Q: What does ωB97M-V/SMD//B3LYP-D4 give for aqueous Ge-H bond breaking on germanium (GeH(GeH₃)₂-H cluster) with H₃PO₄ as the etching species (3 additional explicit water molecules, 1 M etchant, direct pathway without adduct formation) (remark: this method missed its lab check)?
A: The Gibbs energy of the reactant complex relative to the separated reactants (25 °C) is 30.6 kJ/mol, the Gibbs energy of the transition state relative to the separated reactants (Ge-O forms, Ge-H breaks and 3 H transfers, 25 °C) is 150.6 kJ/mol and the Gibbs energy of the product complex relative to the separated reactants (25 °C) is 13.0 kJ/mol.

Task: estimate the LC-ωPBE-D3(BJ)/SMD//B3LYP-D4 result for the aqueous cleavage of the Si-O bond of Si(OSiH3)2(CH3)-OSiH3 (a cluster model of a low-k organosilicate) by HCl (3 further explicit waters, etchant at 1 mol/L, its parts already together, direct path with no adduct) (remark: this method missed its lab check).
Answer: Gibbs energy of the reactant complex relative to the separated reactants (25 °C) 35.1 kJ/mol, Gibbs energy of the transition state relative to the separated reactants (Si-Cl forms, Si-O breaks and 2 H transfers, 25 °C) 90.2 kJ/mol and Gibbs energy of the product complex relative to the separated reactants (25 °C) 65.6 kJ/mol

Task: estimate the DLPNO-CCSD(T)/CBS//B3LYP-D4 plus ωB97M-V/SMD solvation result for the aqueous Si(SiH₃)₃-H + H2O reaction (Si-H cleavage, Si cluster model) (associative pathway in pure water, 3 extra explicit H2O) (remark: this method missed its lab check).
Answer: Gibbs energy of the reactant complex relative to the separated reactants (25 °C) 24.3 kJ/mol, Gibbs energy of the intermediate relative to the separated reactants (adduct, 25 °C) 143.2 kJ/mol, Gibbs energy of the second transition state relative to the separated reactants (Si-H breaks and 2 H transfers, 25 °C) 160.9 kJ/mol and Gibbs energy of the product complex relative to the separated reactants (25 °C) -16.0 kJ/mol

Task: estimate the ωB97M-V/SMD//B3LYP-D4 result for the aqueous silicon nitride etch step in which water breaks the Si-N bond of the model cluster Si(OH)₃-NHSiH₃ with the help of F⁻ (3 additional explicit water molecules, 1 M etchant, direct pathway without adduct formation) (remark: this method missed its lab check).
Answer: Gibbs energy of the reactant complex relative to the separated reactants (25 °C) 11.9 kJ/mol, Gibbs energy of the transition state relative to the separated reactants (Si-O forms, Si-N breaks and H transfer, 25 °C) 75.1 kJ/mol and Gibbs energy of the product complex relative to the separated reactants (25 °C) -14.4 kJ/mol

Task: estimate the LC-ωPBE-D3(BJ)/SMD//B3LYP-D4 result for aqueous-phase Si–O bond scission in the SiO₂ cluster model Si(OH)₂F-OSiH₃ by HO₂⁻ without O–O cleavage in the anion (with 3 extra explicit water molecules and 1 M etchant, via an associative route) (remark: this method missed its lab check).
Answer: Gibbs energy of the reactant complex relative to the separated reactants (25 °C) -26.1 kJ/mol, Gibbs energy of the first transition state relative to the separated reactants (Si-O forms, 25 °C) 12.4 kJ/mol, Gibbs energy of the intermediate relative to the separated reactants (adduct, 25 °C) -18.2 kJ/mol, Gibbs energy of the second transition state relative to the separated reactants (Si-O breaks, 25 °C) 42.5 kJ/mol and Gibbs energy of the product complex relative to the separated reactants (25 °C) 5.1 kJ/mol

Q: What does ωB97M-V/SMD//B3LYP-D4 give for the wet-etch step in which aqueous F⁻ breaks the Si-N bond of the SiBN cluster model Si(OH)₃-NHBH₂ (with 3 extra explicit water molecules and 1 M etchant, via an associative route) (remark: this method missed its lab check)?
A: The Gibbs energy of the reactant complex relative to the separated reactants (25 °C) is 10.5 kJ/mol, the Gibbs energy of the first transition state relative to the separated reactants (Si-F forms, 25 °C) is 37.1 kJ/mol, the Gibbs energy of the intermediate relative to the separated reactants (adduct, 25 °C) is 29.3 kJ/mol, the Gibbs energy of the second transition state relative to the separated reactants (Si-N breaks and H transfer, 25 °C) is 95.2 kJ/mol and the Gibbs energy of the product complex relative to the separated reactants (25 °C) is -16.8 kJ/mol.

Q: What does r2SCAN-D4/SMD//B3LYP-D4 give for the aqueous Si-N bond-breaking etch reaction between two HF molecules and the Si(NHSiH₃)₂F-NHSiH₃ cluster model of SiN_x (associative route in 1 M pre-associated etchant with 3 extra explicit solvent waters) (remark: this method missed its lab check)?
A: The Gibbs energy of the reactant complex relative to the separated reactants (25 °C) is 36.9 kJ/mol, the Gibbs energy of the first transition state relative to the separated reactants (Si-F forms, 25 °C) is 41.9 kJ/mol, the Gibbs energy of the first intermediate relative to the separated reactants (adduct, 25 °C) is -11.2 kJ/mol, the Gibbs energy of the second intermediate relative to the separated reactants (adduct, 25 °C) is -8.8 kJ/mol, the Gibbs energy of the second transition state relative to the separated reactants (Si-N breaks, 25 °C) is 12.0 kJ/mol and the Gibbs energy of the product complex relative to the separated reactants (25 °C) is -64.7 kJ/mol.

Task: estimate the ωB97M-V/C-PCM//B3LYP-D4 result for the aqueous Si(OH)₃-CH₂SiH₃ + HF₂⁻ reaction (Si-C bond broken, SiC or SiCO cluster model) (1 further explicit water, etchant at 1 mol/L, associative path) (remark: this method missed its lab check; with so few waters the separated reactants lie too high, so the etchant seems too reactive).
Answer: Gibbs energy of the reactant complex relative to the separated reactants (25 °C) 6.4 kJ/mol, Gibbs energy of the first transition state relative to the separated reactants (Si-F forms, 25 °C) 56.0 kJ/mol, Gibbs energy of the intermediate relative to the separated reactants (adduct, 25 °C) 46.8 kJ/mol, Gibbs energy of the second transition state relative to the separated reactants (Si-C breaks and H transfer, 25 °C) 136.9 kJ/mol and Gibbs energy of the product complex relative to the separated reactants (25 °C) -72.7 kJ/mol

Task: estimate the ωB97M-V/SMD//B3LYP-D4 result for the aqueous cleavage of the Si-O bond of Si(OH)3-OCH3 (a cluster model of deposited SiO2) by F⁻ (with 3 extra explicit water molecules and 1 M etchant, via an associative route) (remark: this method missed its lab check).
Answer: Gibbs energy of the reactant complex relative to the separated reactants (25 °C) 11.4 kJ/mol, Gibbs energy of the first transition state relative to the separated reactants (Si-F forms, 25 °C) 38.5 kJ/mol, Gibbs energy of the intermediate relative to the separated reactants (adduct, 25 °C) 25.7 kJ/mol, Gibbs energy of the second transition state relative to the separated reactants (Si-O breaks and 2 H transfers, 25 °C) 71.6 kJ/mol and Gibbs energy of the product complex relative to the separated reactants (25 °C) 24.4 kJ/mol

Task: estimate the ωB97M-V/C-PCM//B3LYP-D4 result for the wet-etch step in which aqueous HF₂⁻ with NH₄⁺ cleaves the Ge-Ge bond of Ge(GeH₃)(OH)₂-GeH₃ (cluster model of Ge) (reactants plus 3 explicit H2O, preformed etchant complex conc. 1 M, direct non-adduct route) (remark: this method missed its lab check).
Answer: Gibbs energy of the reactant complex relative to the separated reactants (25 °C) 20.0 kJ/mol, Gibbs energy of the first transition state relative to the separated reactants (Ge-F forms and Ge-Ge breaks, 25 °C) 127.8 kJ/mol, Gibbs energy of the intermediate relative to the separated reactants (with the bond broken and a new group on the center, 25 °C) 122.0 kJ/mol, Gibbs energy of the second transition state relative to the separated reactants (H transfer, 25 °C) 122.3 kJ/mol and Gibbs energy of the product complex relative to the separated reactants (25 °C) 22.8 kJ/mol

Task: estimate the ωB97M-V/SMD//B3LYP-D4 result for the silicon nitride wet-etch step in which aqueous F⁻ with NH₄⁺ breaks the Si-N bond of the model cluster Si(NH₂)₂F-NHSiH₃ (associative route in 1 M pre-associated etchant with 3 extra explicit solvent waters) (remark: this method missed its lab check).
Answer: Gibbs energy of the reactant complex relative to the separated reactants (25 °C) 21.4 kJ/mol, Gibbs energy of the first transition state relative to the separated reactants (Si-F forms, 25 °C) 31.5 kJ/mol, Gibbs energy of the first intermediate relative to the separated reactants (adduct, 25 °C) 7.3 kJ/mol, Gibbs energy of the second transition state relative to the separated reactants (H transfer, 25 °C) 29.6 kJ/mol, Gibbs energy of the second intermediate relative to the separated reactants (adduct, 25 °C) 19.7 kJ/mol and Gibbs energy of the third transition state relative to the separated reactants (Si-N breaks, 25 °C) 24.6 kJ/mol

Q: What does PBE0-D3(BJ)/SMD//B3LYP-D4 give for the wet-etch step in which aqueous Cl⁻ breaks the Mo-O bond of the MoO₃ cluster model MoO₂(OH)-OMoO₂OH (with 3 extra explicit water molecules and 1 M etchant, route where the new group first attaches to the metal) (remark: this method missed its lab check; includes the metal's uptake of water; the metal may hold too few waters; forms with a further bridge, which can be much lower, were left out)?
A: The Gibbs energy of the reactant complex relative to the separated reactants (25 °C) is -31.6 kJ/mol, the Gibbs energy of the first transition state relative to the separated reactants (Mo-Cl forms, 25 °C) is 7.6 kJ/mol, the Gibbs energy of the intermediate relative to the separated reactants (with the bond whole and a new group other than water on the metal, 25 °C) is -7.6 kJ/mol and the Gibbs energy of the product complex relative to the separated reactants (25 °C) is -11.9 kJ/mol.

Q: What does ωB97M-V/SMD//B3LYP-D4 give for the aqueous cleavage of the Si-Si bond of Si(SiH3)(OH)2-SiH3 (a cluster model of silicon) by HF with HCl (3 further explicit waters, etchant at 1 mol/L, its parts already together, associative path) (remark: this method missed its lab check)?
A: The Gibbs energy of the reactant complex relative to the separated reactants (25 °C) is 19.4 kJ/mol, the Gibbs energy of the first transition state relative to the separated reactants (Si-F forms and H transfer, 25 °C) is 66.1 kJ/mol, the Gibbs energy of the intermediate relative to the separated reactants (adduct, 25 °C) is 60.9 kJ/mol, the Gibbs energy of the second transition state relative to the separated reactants (Si-Si breaks and 2 H transfers, 25 °C) is 84.6 kJ/mol and the Gibbs energy of the product complex relative to the separated reactants (25 °C) is -114.2 kJ/mol.

Task: estimate the PBE0-D3(BJ)/SMD//B3LYP-D4 result for the oxidation of the Si-Si bond in the silicon cluster model SiH₂(OH)-Si(OH)₃ by H₂O₂ in aqueous solution (microsolvated by 3 additional H2O, c(etchant) = 1 mol/L, oxidation in multiple steps) (remark: this method missed its lab check).
Answer: Gibbs energy of the reactant complex relative to the separated reactants (25 °C) 6.4 kJ/mol, Gibbs energy of the intermediate relative to the separated reactants (adduct, 25 °C) 69.2 kJ/mol, Gibbs energy of the second transition state relative to the separated reactants (Si-O forms, Si-Si breaks, O-O breaks and H transfer, 25 °C) 73.7 kJ/mol and Gibbs energy of the product complex relative to the separated reactants (25 °C) -559.4 kJ/mol

Q: What does ωB97M-V/SMD//B3LYP-D4 give for the aqueous cleavage of the Sn-O bond of Sn(CH3)(OH)2-OSn(OH)2CH3 (a cluster model of a tin-oxo resist) by water (3 further explicit waters, in pure water, hydrolysis) (remark: this method missed its lab check; includes the metal's uptake of water; the metal may hold too few waters; forms with a further bridge, which can be much lower, were left out)?
A: The Gibbs energy of the reactant complex relative to the separated reactants (25 °C) is 5.3 kJ/mol, the Gibbs energy of the transition state relative to the separated reactants (Sn-O breaks, 25 °C) is 19.9 kJ/mol and the Gibbs energy of the product complex relative to the separated reactants (25 °C) is 13.2 kJ/mol.

Task: estimate the ωB97M-V/SMD//B3LYP-D4 result for Si–Br bond scission in SiH₃-Br by F⁻(aq) (with 3 extra explicit water molecules and 1 M etchant, via an associative route) (remark: this method missed its lab check).
Answer: Gibbs energy of the reactant complex relative to the separated reactants (25 °C) 30.7 kJ/mol, Gibbs energy of the intermediate relative to the separated reactants (adduct, 25 °C) -38.4 kJ/mol and Gibbs energy of the product complex relative to the separated reactants (25 °C) -56.2 kJ/mol

Task: estimate the ωB97M-V/C-PCM//B3LYP-D4 result for the cleavage of the Si–O bond by H₃PO₄ in water for the SiF₃-OSi(OSiH₃)₃ cluster model of SiO₂ (with 3 extra explicit water molecules and 1 M etchant, via an associative route) (remark: this method missed its lab check).
Answer: Gibbs energy of the reactant complex relative to the separated reactants (25 °C) 17.3 kJ/mol, Gibbs energy of the first intermediate relative to the separated reactants (adduct, 25 °C) 22.7 kJ/mol, Gibbs energy of the second intermediate relative to the separated reactants (adduct, 25 °C) 47.5 kJ/mol, Gibbs energy of the third transition state relative to the separated reactants (Si-O breaks, 25 °C) 52.0 kJ/mol and Gibbs energy of the product complex relative to the separated reactants (25 °C) 36.3 kJ/mol

Task: estimate the ωB97M-V/SMD//B3LYP-D4 result for the aqueous cleavage of the Si-Si bond of SiF-Si across the dimer of a nine-atom cage cut from Si(100) and capped with H (a cluster model of silicon) by F⁻ (with 3 extra explicit water molecules and 1 M etchant, via an associative route) (remark: this method missed its lab check).
Answer: Gibbs energy of the reactant complex relative to the separated reactants (25 °C) 33.3 kJ/mol, Gibbs energy of the first intermediate relative to the separated reactants (adduct, 25 °C) 18.0 kJ/mol, Gibbs energy of the second intermediate relative to the separated reactants (with the bond broken and a new group on the center, 25 °C) 26.5 kJ/mol, Gibbs energy of the third intermediate relative to the separated reactants (with the bond broken and a new group on the center, 25 °C) 25.6 kJ/mol, Gibbs energy of the fourth transition state relative to the separated reactants (H transfer, 25 °C) 40.2 kJ/mol and Gibbs energy of the product complex relative to the separated reactants (25 °C) -94.3 kJ/mol

Task: estimate the ωB97M-V/SMD//B3LYP-D4 result for Si–N bond cleavage by aqueous HF₂⁻ in the silicon nitride cluster model Si(NH₂)₂(OH)-N(SiH₃)₂ (with 3 extra explicit water molecules and 1 M etchant, via an associative route) (remark: this method missed its lab check).
Answer: Gibbs energy of the reactant complex relative to the separated reactants (25 °C) 16.9 kJ/mol, Gibbs energy of the first transition state relative to the separated reactants (Si-F forms, 25 °C) 36.7 kJ/mol, Gibbs energy of the first intermediate relative to the separated reactants (adduct, 25 °C) -16.9 kJ/mol, Gibbs energy of the second intermediate relative to the separated reactants (adduct, 25 °C) 27.2 kJ/mol, Gibbs energy of the third transition state relative to the separated reactants (H transfer, 25 °C) 44.5 kJ/mol and Gibbs energy of the third intermediate relative to the separated reactants (adduct, 25 °C) 34.9 kJ/mol

Task: estimate the r2SCAN-D4/SMD//B3LYP-D4 result for Si–F bond scission by OH⁻(aq) in the SiH₂(SiH₃)–F cluster representing a halogen-etched Si surface (with 3 extra explicit water molecules and 1 M etchant, via an associative route) (remark: this method missed its lab check).
Answer: Gibbs energy of the reactant complex relative to the separated reactants (25 °C) 32.9 kJ/mol, Gibbs energy of the intermediate relative to the separated reactants (adduct, 25 °C) -16.3 kJ/mol, Gibbs energy of the second transition state relative to the separated reactants (Si-F breaks, 25 °C) -12.3 kJ/mol and Gibbs energy of the product complex relative to the separated reactants (25 °C) -33.8 kJ/mol

Q: What does LC-ωPBE-D3(BJ)/SMD//B3LYP-D4 give for the aqueous cleavage of the Si-O bond of C8H24O4Si4 (SMILES C[Si]1(C)O[Si](C)(C)O[Si:1](C)(C)[O:2][Si](C)(C)O1, between its mapped atoms) by acid hydrolysis with H3O⁺ (with 3 extra explicit water molecules and 1 M etchant, via an associative route) (remark: this method missed its lab check; probably too high, as the hydronium must stay beside the bond)?
A: The Gibbs energy of the reactant complex relative to the separated reactants (25 °C) is 25.0 kJ/mol, the Gibbs energy of the intermediate relative to the separated reactants (adduct, 25 °C) is 89.2 kJ/mol, the Gibbs energy of the second transition state relative to the separated reactants (Si-O breaks and H transfer, 25 °C) is 98.3 kJ/mol and the Gibbs energy of the product complex relative to the separated reactants (25 °C) is 46.1 kJ/mol.

Task: estimate the ωB97M-V/C-PCM//B3LYP-D4 result for the aqueous cleavage of the Si-O bond of Si(CH3)(OH)2-OSiH3 (a cluster model of a low-k organosilicate) by water (helped by ethylenediamine) (3 further explicit waters, etchant at 1 mol/L, associative path) (remark: this method missed its lab check).
Answer: Gibbs energy of the reactant complex relative to the separated reactants (25 °C) 4.4 kJ/mol, Gibbs energy of the first transition state relative to the separated reactants (Si-O forms and 2 H transfers, 25 °C) 54.7 kJ/mol, Gibbs energy of the intermediate relative to the separated reactants (adduct, 25 °C) 46.5 kJ/mol, Gibbs energy of the second transition state relative to the separated reactants (Si-O breaks, 25 °C) 61.2 kJ/mol and Gibbs energy of the product complex relative to the separated reactants (25 °C) 12.0 kJ/mol

Q: What does PBE0-D3(BJ)/SMD//B3LYP-D4 give for the wet-etch step in which aqueous F⁻ breaks the Ge-Si bond of the SiGe cluster model GeH(SiH₃)₂-SiH₃ (3 additional explicit water molecules, 1 M etchant, direct pathway without adduct formation) (remark: this method missed its lab check)?
A: The Gibbs energy of the reactant complex relative to the separated reactants (25 °C) is 35.3 kJ/mol, the Gibbs energy of the first transition state relative to the separated reactants (Ge-F forms, Ge-O forms and Ge-Si breaks, 25 °C) is 180.5 kJ/mol, the Gibbs energy of the intermediate relative to the separated reactants (with the bond broken and a new group on the center, 25 °C) is 181.0 kJ/mol, the Gibbs energy of the second transition state relative to the separated reactants (H transfer, 25 °C) is 179.6 kJ/mol and the Gibbs energy of the product complex relative to the separated reactants (25 °C) is 81.0 kJ/mol.

Q: What does LC-ωPBE-D3(BJ)/SMD//B3LYP-D4 give for H₃PO₄-promoted Si–N hydrolysis of the silicon nitride model cluster Si(NH₂)₃-NHSi(NH₂)₃ in water (with 3 extra explicit water molecules and 1 M etchant, via an associative route) (remark: this method missed its lab check)?
A: The Gibbs energy of the reactant complex relative to the separated reactants (25 °C) is -46.8 kJ/mol, the Gibbs energy of the first transition state relative to the separated reactants (Si-O forms, 25 °C) is -15.2 kJ/mol, the Gibbs energy of the first intermediate relative to the separated reactants (adduct, 25 °C) is -37.2 kJ/mol, the Gibbs energy of the second intermediate relative to the separated reactants (adduct, 25 °C) is -45.4 kJ/mol, the Gibbs energy of the third transition state relative to the separated reactants (H transfer, 25 °C) is -41.3 kJ/mol and the Gibbs energy of the third intermediate relative to the separated reactants (adduct, 25 °C) is -67.8 kJ/mol.

Task: estimate the ωB97M-V/SMD//B3LYP-D4 result for the aqueous cleavage of the Si-O bond of Si(OSiH3)2F-OSiH3 (a cluster model of SiO2) by NH2O⁻ (3 further explicit waters, etchant at 1 mol/L, associative path) (remark: this method missed its lab check).
Answer: Gibbs energy of the reactant complex relative to the separated reactants (25 °C) 21.3 kJ/mol, Gibbs energy of the first transition state relative to the separated reactants (Si-O forms and H transfer, 25 °C) 41.3 kJ/mol, Gibbs energy of the first intermediate relative to the separated reactants (adduct, 25 °C) -37.7 kJ/mol, Gibbs energy of the second transition state relative to the separated reactants (Si-O forms, 25 °C) 4.4 kJ/mol, Gibbs energy of the second intermediate relative to the separated reactants (adduct, 25 °C) -13.4 kJ/mol and Gibbs energy of the third transition state relative to the separated reactants (Si-O breaks, 25 °C) 22.3 kJ/mol

Q: What does PBE0-D3(BJ)/SMD//B3LYP-D4 give for the breaking of the Si–Cl bond in SiCl(OH)₂-Cl by aqueous OH⁻ (3 additional explicit water molecules, 1 M etchant, direct pathway without adduct formation) (remark: this method missed its lab check)?
A: The Gibbs energy of the reactant complex relative to the separated reactants (25 °C) is -42.5 kJ/mol, the Gibbs energy of the transition state relative to the separated reactants (Si-O forms, Si-Cl breaks and 3 H transfers, 25 °C) is 12.4 kJ/mol and the Gibbs energy of the product complex relative to the separated reactants (25 °C) is -129.2 kJ/mol.

Task: estimate the PBE0-D3(BJ)/SMD//B3LYP-D4 result for Si–O bond cleavage in the silicon cluster model SiH(SiH₃)₂-OH by H₃PO₄ in aqueous solution (3 additional explicit water molecules, 1 M etchant, direct pathway without adduct formation) (remark: this method missed its lab check).
Answer: Gibbs energy of the reactant complex relative to the separated reactants (25 °C) 22.4 kJ/mol, Gibbs energy of the transition state relative to the separated reactants (Si-O forms, Si-O breaks and 3 H transfers, 25 °C) 56.5 kJ/mol and Gibbs energy of the product complex relative to the separated reactants (25 °C) 6.9 kJ/mol

Q: What does r2SCAN-D4/SMD//B3LYP-D4 give for the aqueous cleavage of the Si-Ge bond of SiH2(OH)-Ge(GeH3)3 (a cluster model of SiGe) by F⁻ (3 further explicit waters, etchant at 1 mol/L, associative path) (remark: this method missed its lab check)?
A: The Gibbs energy of the reactant complex relative to the separated reactants (25 °C) is 18.4 kJ/mol, the Gibbs energy of the first transition state relative to the separated reactants (Si-F forms, 25 °C) is 45.1 kJ/mol, the Gibbs energy of the first intermediate relative to the separated reactants (adduct, 25 °C) is 20.3 kJ/mol, the Gibbs energy of the second transition state relative to the separated reactants (Si-Ge breaks, 25 °C) is 19.6 kJ/mol, the Gibbs energy of the second intermediate relative to the separated reactants (with the bond broken and a new group on the center, 25 °C) is 2.6 kJ/mol and the Gibbs energy of the third transition state relative to the separated reactants (H transfer, 25 °C) is 7.6 kJ/mol.

Task: estimate the ωB97M-V/SMD//B3LYP-D4 result for the reaction of F⁻(aq) with the silicon nitride model cage Si₄(NH)₆ that breaks the Si–N bond of Si(NH₂)-NH at one corner (remaining corners terminated with H) (with 3 extra explicit water molecules and 1 M etchant, via an associative route) (remark: this method missed its lab check).
Answer: Gibbs energy of the reactant complex relative to the separated reactants (25 °C) 29.6 kJ/mol, Gibbs energy of the first transition state relative to the separated reactants (Si-F forms, 25 °C) 55.4 kJ/mol, Gibbs energy of the first intermediate relative to the separated reactants (adduct, 25 °C) 37.3 kJ/mol, Gibbs energy of the second transition state relative to the separated reactants (H transfer, 25 °C) 53.7 kJ/mol, Gibbs energy of the second intermediate relative to the separated reactants (adduct, 25 °C) 43.5 kJ/mol and Gibbs energy of the third intermediate relative to the separated reactants (adduct, 25 °C) 41.7 kJ/mol

Task: estimate the DLPNO-CCSD(T)/CBS//B3LYP-D4 plus ωB97M-V/SMD solvation result for the aqueous cleavage of the Si-N bond of Si(NH2)F2-NH2 (a cluster model of silicon nitride) by HF2⁻ (3 further explicit waters, etchant at 1 mol/L, associative path) (remark: this method missed its lab check).
Answer: Gibbs energy of the reactant complex relative to the separated reactants (25 °C) 28.2 kJ/mol, Gibbs energy of the first transition state relative to the separated reactants (Si-F forms, 25 °C) 42.6 kJ/mol, Gibbs energy of the first intermediate relative to the separated reactants (adduct, 25 °C) -2.5 kJ/mol, Gibbs energy of the second transition state relative to the separated reactants (2 H transfers, 25 °C) 7.9 kJ/mol, Gibbs energy of the second intermediate relative to the separated reactants (adduct, 25 °C) -40.4 kJ/mol and Gibbs energy of the third transition state relative to the separated reactants (Si-F forms, 25 °C) -8.3 kJ/mol

Task: estimate the LC-ωPBE-D3(BJ)/SMD//B3LYP-D4 result for the aqueous cleavage of the Si-H bond of Si(SiH3)3-H (a cluster model of silicon) by two HF (reactants plus 3 explicit H2O, preformed etchant complex conc. 1 M, direct non-adduct route) (remark: this method missed its lab check).
Answer: Gibbs energy of the reactant complex relative to the separated reactants (25 °C) 32.6 kJ/mol, Gibbs energy of the transition state relative to the separated reactants (Si-F forms, Si-H breaks and 5 H transfers, 25 °C) 105.2 kJ/mol and Gibbs energy of the product complex relative to the separated reactants (25 °C) -10.4 kJ/mol

Q: What does ωB97M-V/SMD//B3LYP-D4 give for the aqueous reaction of H₃PO₄ with Si(NH₂)₂(OH)–NHSiH₃ (a molecular model of silicon nitride) to cleave the Si–N linkage (with 3 extra explicit water molecules and 1 M etchant, via an associative route) (remark: this method missed its lab check)?
A: The Gibbs energy of the reactant complex relative to the separated reactants (25 °C) is -12.8 kJ/mol, the Gibbs energy of the first transition state relative to the separated reactants (Si-O forms and 3 H transfers, 25 °C) is 9.0 kJ/mol, the Gibbs energy of the first intermediate relative to the separated reactants (adduct, 25 °C) is -39.3 kJ/mol, the Gibbs energy of the second transition state relative to the separated reactants (H transfer, 25 °C) is -1.3 kJ/mol, the Gibbs energy of the second intermediate relative to the separated reactants (adduct, 25 °C) is -42.9 kJ/mol and the Gibbs energy of the third transition state relative to the separated reactants (Si-N breaks, 25 °C) is -25.0 kJ/mol.